According to PBEsol at r²SCAN's lattice, the Sc<sub>Si</sub>–F<sub>i</sub> pair in 4H-SiC (4H, q = +1, Cs symmetry) has a F–C bond length at the defect of 1.452 Å.

At the DFT-r2SCAN level, Co<sub>Pb</sub> in orthorhombic PbZrO<sub>3</sub> (at the 4g position with 4 O nearest neighbors at 2.50 Å on average) shows a net atomic charge of Co from Bader analysis, defect charge state +4 of 1.56 e, a net atomic charge of Co from Bader analysis, defect charge state +3 of 1.41 e, a net atomic charge of Co from Bader analysis, defect charge state +1 of 1.40 e, a net atomic charge of Co from Bader analysis, defect charge state 0 of 1.10 e, a net atomic charge of Co from Bader analysis, defect charge state -1 of 0.78 e and a net atomic charge of Co from Bader analysis, defect charge state -2 of 0.48 e.

According to HSE06 on r²SCAN geometries, an H atom (neighbours Ga at 1.55 Å (which has 4 O), Ga at 2.20 Å (3 O); nearest O at 2.56 and 2.61 Å) at an O vacancy holding one H (charge -1; as H on metal; the missing O was bonded to 3 Ga; nearest metals Ga at 1.9 Å, Ga at 2.0 Å, Ga at 2.5 Å, Ga at 2.9 Å and Zn at 3.0 Å) in gallium zinc oxide (amorphous, 5 Ga per 1 Zn) (remark: such values missed their lab check, which had only other elements; a learned potential made the glass; metals trap two of the electrons; includes a lasting rearrangement of the glass) has a ²H quadrupolar coupling constant (C_Q) of 0.082 MHz and an electric field gradient asymmetry parameter of 0.08.

According to DFT-r2SCAN, diffusion of the interstitial N in bulk fluorite NiSi2 (remark: not checked against measurements) has an energy barrier for migration of 0.41 eV.

At the B2GP-PLYP-D3(BJ)//ωB97X-D3(BJ) level, gaseous BMe2(Me-amd) (name: (N,N'-dimethylacetamidinato)dimethylborane) (remark: not checked against measurements) shows an IE_v of 8.10 eV and an adiabatic ionization energy of 7.74 eV.

According to r²SCAN+rVV10, the reaction Se-Se + HCl → Se-Cl + H-Se of one molecule with one Se-Se bond in amorphous As2Se3 (at one 2.33 Å bond picked as typical, with the attacked Se bonded to 1 Se and 1 As, and the leaving Se to 1 Se and 1 As at an angle of 108° to the bond, in the product) (remark: a learned potential made the glass) has a Bader effective charge of the Se being attacked of 0.09 e, a Bader charge on the leaving Se atom of -0.09 e, a net Bader charge on the reacting molecule's Cl of -0.40 e and a transferred-H Bader charge of -0.03 e.

At the DFT-r2SCAN level, the polar Pca2₁ phase of ZrO<sub>2</sub> with 12.5 cat.% Eu and compensating vacancies on 3.12% of O sites (zero stress, single Zr<sub>28</sub>Eu<sub>4</sub>O<sub>62</sub> SQS, single domain, axis 1 ∥ long axis, axis 3 ∥ P (fluorite reference)) (remark: not checked against measurements; a more distorted form of the stress-free polar phase is lower) shows an e31 piezoelectric coefficient of -0.53 C/m2, an e32 piezoelectric coefficient of -1.11 C/m2, an e15 piezoelectric coefficient of -0.02 C/m2 and an e24 piezoelectric coefficient of 0.82 C/m2.

At the DFT-PBEsol level, wurtzite ZnO with Y on 8.33% of the cation sites and compensating vacancies on 4.17% of the cation sites (stress-free, one quasi-random Zn42Y4O48 cell, uniform polarization reversal through the layered hexagonal structure) (remark: not checked against measurements) shows a ferroelectric switching barrier of 115.9 meV per formula unit and an end-point energy difference of the switching path (final minus initial) at fixed dopant arrangement of -2.4 meV per formula unit.